DFT results

We ran transition-state theory on r²SCAN+rVV10 on HfCl4 adsorbed on a full inhibitor layer of (dimethylamino)trimethylsilane (bound by SiMe3(NMe2) → SiC3H9* + C2H6N*; 0.7 per nm²) on dried amorphous SiO2, with strained, exposed Si and 1.4 free OH per nm² (1.45 nm² cell) (remark: not checked against measurements; one patch of a glass that a learned potential made; the slab has a lower form; with estimated vibrations) and found that its Arrhenius parameter Ea of molecular desorption at 250 °C is 0.91 eV, its log10 of the attempt frequency for molecular desorption in s⁻¹ at 250 °C is 18.1, its log10 of the rate constant for non-dissociative desorption in s⁻¹ at 150 °C is 7.3, its log10 of the rate constant for non-dissociative desorption in s⁻¹ at 250 °C is 9.4 and its log10 of the rate constant for non-dissociative desorption in s⁻¹ at 350 °C is 10.8.

When Mo(CO)6 adsorbed on a full inhibitor layer of 2,2,6,6-tetramethyl-3,5-heptanedione (enol) (bound by Hthd → C11H19O2* + ½ H2; 1.7 per nm²) on pristine TiN(100) (slab cell with a surface area of 1.78 nm²) is calculated with transition-state theory on optB88-vdW//r²SCAN+rVV10 (remark: not checked against measurements; its electronic state is in doubt; with estimated vibrations), the Arrhenius parameter Ea of molecular desorption at 250 °C is 0.53 eV, the log10 of the rate constant for non-dissociative desorption in s⁻¹ at 150 °C is 10.0, the log10 of the rate constant for non-dissociative desorption in s⁻¹ at 250 °C is 11.3 and the log10 of the rate constant for non-dissociative desorption in s⁻¹ at 350 °C is 12.1.

When HfCl4 adsorbed on a full inhibitor layer of butylphosphonic acid (bound by BuPO3H2 → PC4H10O3* + ½ H2; 5.2 per nm²), less one molecule per cell, on bare cubic TaN(100), distorted (1.54 nm² cell) is calculated with transition-state theory on r²SCAN+rVV10 (remark: not checked against measurements; the adsorbed precursor has a lower state, perhaps behind a barrier; the ideal slab's distortion is peculiar to this cell; the reference layer relaxed to a lower form; with estimated vibrations), the Arrhenius parameter Ea of molecular desorption at 250 °C is 0.40 eV, the log10 of the attempt frequency for molecular desorption in s⁻¹ at 250 °C is 16.5, the log10 of the rate constant for non-dissociative desorption in s⁻¹ at 150 °C is 11.6 and the log10 of the rate constant for non-dissociative desorption in s⁻¹ at 250 °C is 12.6.

When bis(ethylcyclopentadienyl)ruthenium adsorbed on a full inhibitor layer of (dimethylamino)trimethylsilane (bound by SiMe3(NMe2) → SiMe3(NMe2)*; 0.9 per nm²) on amorphous Al2O3 with a surface F density of 7.2 nm⁻² (slab cell with a surface area of 1.11 nm²) is calculated with transition-state theory on rev-vdW-DF2//r²SCAN+rVV10 (remark: not checked against measurements; crowded by its periodic images; one patch of a glass that a learned potential made; the slab has a lower form; with estimated vibrations), the Arrhenius parameter Ea of molecular desorption at 250 °C is 0.87 eV, the log10 of the rate constant for non-dissociative desorption in s⁻¹ at 150 °C is 7.8, the log10 of the rate constant for non-dissociative desorption in s⁻¹ at 250 °C is 9.8 and the log10 of the rate constant for non-dissociative desorption in s⁻¹ at 350 °C is 11.2.

When tris(methylcyclopentadienyl)yttrium adsorbed on a full inhibitor layer of (dimethylamino)trimethylsilane (bound by SiMe3(NMe2) + H* → SiC3H9* + C2H7N; 2.5 per nm²), less one molecule per cell, on amorphous HfO2 surface bearing 6.7 OH groups per nm² (slab cell with a surface area of 1.19 nm²) is calculated with transition-state theory on HSE06-D3(BJ)//r²SCAN+rVV10 (remark: not checked against measurements; one patch of a glass that a learned potential made; with estimated vibrations), the Arrhenius parameter Ea of molecular desorption at 250 °C is 1.14 eV, the log10 of the rate constant for non-dissociative desorption in s⁻¹ at 150 °C is 4.7, the log10 of the rate constant for non-dissociative desorption in s⁻¹ at 250 °C is 7.3 and the log10 of the rate constant for non-dissociative desorption in s⁻¹ at 350 °C is 9.0.

When H2O adsorbed on a full inhibitor layer of methanethiol (bound by MeSH → CH3S* + ½ H2; 6.3 per nm²) on bare Ru(0001) (1.57 nm² cell) is calculated with transition-state theory on rev-vdW-DF2//r²SCAN+rVV10 (remark: r2SCAN+rVV10 missed its lab check on layers' densities and losses), the Arrhenius parameter Ea of molecular desorption at 250 °C is 0.36 eV, the log10 of the rate constant for non-dissociative desorption in s⁻¹ at 150 °C is 10.9, the log10 of the rate constant for non-dissociative desorption in s⁻¹ at 250 °C is 11.8, the log10 of the rate constant for non-dissociative desorption in s⁻¹ at 350 °C is 12.3 and the log10 of the rate constant for non-dissociative desorption in s⁻¹ at 450 °C is 12.7.

We ran transition-state theory on rev-vdW-DF2//r²SCAN+rVV10 on (1-ethyl-1,4-cyclohexadiene)(ethylbenzene)ruthenium adsorbed on a full inhibitor layer of pyridine (bound by pyridine → C5H4N* + ½ H2; 4.7 per nm²), less one molecule per cell, on bare (111) face of copper (slab cell with a surface area of 1.48 nm²) (remark: not checked against measurements; with estimated vibrations) and found that its Arrhenius parameter Ea of molecular desorption at 250 °C is 0.69 eV, its log10 of the rate constant for non-dissociative desorption in s⁻¹ at 150 °C is 10.9 and its log10 of the rate constant for non-dissociative desorption in s⁻¹ at 250 °C is 12.4.

We ran transition-state theory on HSE06-D3(BJ)//r²SCAN+rVV10 on H2 adsorbed on β-Si3N4(0001) with 6.0 OH and 6.0 NH per nm², carrying the product of O-H* + Mo(PhEt)2 → O-Mo(PhEt)(PhEt·H)* (slab cell with a surface area of 1.50 nm²) (remark: not checked against measurements; the reference surface relaxed to a lower form; the slab has a lower form) and found that its Arrhenius parameter Ea of molecular desorption at 250 °C is 0.00 eV, its log10 of the rate constant for non-dissociative desorption in s⁻¹ at 150 °C is 12.7, its log10 of the rate constant for non-dissociative desorption in s⁻¹ at 250 °C is 12.8, its log10 of the rate constant for non-dissociative desorption in s⁻¹ at 350 °C is 12.7 and its log10 of the rate constant for non-dissociative desorption in s⁻¹ at 450 °C is 12.7.

When dimethylbis(methylcyclopentadienyl)hafnium adsorbed on a full inhibitor layer of (dimethylamino)trimethylsilane (bound by SiMe3(NMe2) → SiC5H14N* + ½ H2; 2.0 per nm²), less one molecule per cell, on bare (110) face of tungsten (slab cell with a surface area of 1.48 nm²) is calculated with transition-state theory on r²SCAN+rVV10 (remark: not checked against measurements; with estimated vibrations), the Arrhenius parameter Ea of molecular desorption at 250 °C is 2.23 eV, the log10 of the attempt frequency for molecular desorption in s⁻¹ at 250 °C is 20.1, the log10 of the rate constant for non-dissociative desorption in s⁻¹ at 150 °C is -6.4, the log10 of the rate constant for non-dissociative desorption in s⁻¹ at 250 °C is -1.3 and the log10 of the rate constant for non-dissociative desorption in s⁻¹ at 350 °C is 2.1.

When tetrakis(dimethylamido)hafnium adsorbed on hydroxylated rutile SnO2(110) with terminal and bridging OH at 4.7 and 4.7 per nm² respectively (slab cell with a surface area of 1.29 nm²) is calculated with transition-state theory on rev-vdW-DF2//r²SCAN+rVV10 (remark: not checked against measurements; a lower, reacted state exists; an electron probably moves on adsorption; sensitive to the slab's thickness), the Arrhenius parameter Ea of molecular desorption at 250 °C is 1.20 eV, the log10 of the rate constant for non-dissociative desorption in s⁻¹ at 150 °C is 6.5, the log10 of the rate constant for non-dissociative desorption in s⁻¹ at 250 °C is 9.3, the log10 of the rate constant for non-dissociative desorption in s⁻¹ at 350 °C is 11.1 and the log10 of the rate constant for non-dissociative desorption in s⁻¹ at 450 °C is 12.4.

We ran transition-state theory on rev-vdW-DF2//r²SCAN+rVV10 on HfCl4 adsorbed on a full inhibitor layer of butanethiol (bound by BuSH + NH2* → C4H9S* + NH3; 3.4 per nm²) on Si(100)-(2×1):NH2,H (one pair per dimer, NH2 confined to one side of the dimer row) (slab cell with a surface area of 1.18 nm²) (remark: not checked against measurements; with estimated vibrations) and found that its Arrhenius parameter Ea of molecular desorption at 250 °C is 0.71 eV, its log10 of the rate constant for non-dissociative desorption in s⁻¹ at 150 °C is 8.5, its log10 of the rate constant for non-dissociative desorption in s⁻¹ at 250 °C is 10.2 and its log10 of the rate constant for non-dissociative desorption in s⁻¹ at 350 °C is 11.2.

When tricarbonyl(cycloheptatriene)molybdenum adsorbed on hydroxylated monoclinic ZrO2(-111) facet bearing 4.5 bridging OH groups per square nanometer (slab cell with a surface area of 1.33 nm²) is calculated with transition-state theory on rev-vdW-DF2//r²SCAN+rVV10 (remark: not checked against measurements; a lower, reacted state exists; includes a rearrangement of the surface), the Arrhenius parameter Ea of molecular desorption at 250 °C is 0.75 eV, the log10 of the rate constant for non-dissociative desorption in s⁻¹ at 150 °C is 9.6, the log10 of the rate constant for non-dissociative desorption in s⁻¹ at 250 °C is 11.3 and the log10 of the rate constant for non-dissociative desorption in s⁻¹ at 350 °C is 12.5.